Calculated properties

| Crystal | Space group | Functional | Result |
|---|---|---|---|
| 3R-FeAgO2 | - | r²SCAN+U | largest site-resolved magnetic moment 4.01 μB; magnetization 0.00 T; ferromagnetic stabilization energy relative to the lowest competing magnetic order -12 meV per magnetic atom |
| (11-21)-oriented CdMg5S6 surface | P31m | r²SCAN | surface energy 0.81 J/m2 |